Calculated properties

crystal; case; method; remark; intrinsic-atomic-orbital (IAO) charge of Si (ground state) [e]
HfO2/SiO2 on Si0.75Ge0.25(001) strained to Si; "Si atom (bonded to 1 H at 1.47 Å, 2 Si at 2.34 to 2.35 Å and 1 Ge at 2.39 Å; bonded to the added H; 4.6 Å into the Si0.75Ge0.25 from the Si0.75Ge0.25/SiO2 interface at the channel's upper face) at a Si vacancy with added 3 H (charge -1; 3.2 Å into the Si0.75Ge0.25 from the Si0.75Ge0.25/SiO2 interface at the channel's upper face) in a stack"; HSE06; "one small model of the interface; the alloy is an ordered stand-in"; 0.13
SiO₂ on (110)-oriented Si₀.₇₅Ge₀.₂₅ strained to match the silicon lattice; "Si atom (bonded to 1 B at 2.07 Å, 2 Si at 2.35 to 2.36 Å and 1 Ge at 2.45 Å; bonded to the added B; 0.8 Å into the Si0.75Ge0.25 from the interface) at a Si dangling bond (backed by two O and one Si) with B in place of the Si (charge 0; 1.1 Å into the amorphous SiO2 from the interface) in a stack"; HSE06; one small model of the interface; -0.03
ZrO₂/SiO₂ bilayer on (001) silicon; "Si atom (bonded to 3 O at 1.62 to 1.67 Å and 1 Si at 2.51 Å; 1.4 Å from the defect's centre; 2.4 Å into the amorphous SiO2 from the Si/SiO2 interface at the channel's upper face) at an O vacancy (charge 0; 2.2 Å into the amorphous SiO2 from the Si/SiO2 interface at the channel's upper face) in a stack"; HSE06; one small model of the interface; 1.38
Si3N4 on Si(111); "Si atom (bonded to 3 N at 1.65 to 1.67 Å; 2.2 Å from the defect's centre; 2.7 Å into the amorphous Si3N4 from the interface) at an N vacancy (charge +1; 2.2 Å into the amorphous Si3N4 from the interface) in a stack"; HSE06; one small model of the interface; 1.45
Al₂SiO₅-on-GaN heterostructure with (0001) substrate orientation; "added Si atom (bonded to 3 N at 1.70 to 1.71 Å; 1.4 Å into the GaN from the interface at the Ga face (0001) of GaN) at a Ga dangling bond (backed by three N) with Si in place of the Ga (charge +2; 1.4 Å into the GaN from the interface at the Ga face (0001) of GaN) in a stack"; HSE06; one small model of the interface; 1.49
layer of SiO₂ on top of Si₃N₄; "Si atom (bonded to 2 O at 1.68 to 1.69 Å, 1 N at 1.71 Å and 1 Si at 2.36 Å; 1.4 Å from the defect's centre; 0.3 Å into the amorphous SiO2 from the interface) at an O vacancy (charge -2; 0.4 Å into the amorphous SiO2 from the interface) in a stack"; HSE06; "one small model of the interface; the carrier is trapped on other atoms nearby"; 1.11